Crystal  Space group  Functional  Volume per atom [Å³/atom]
Ni2TlSb  Cmc2_1, orthorhombic  GGA-PBE  17.4